1. Zr6PdBi2 intermetallic (P-62m): r2SCAN calculated density 8.69 g/cm3, energy relative to competing phases -30 meV/atom, cohesive energy of the solid 5.23 eV per atom, electronic density of states at the Fermi level N(EF) 0.65 per eV per atom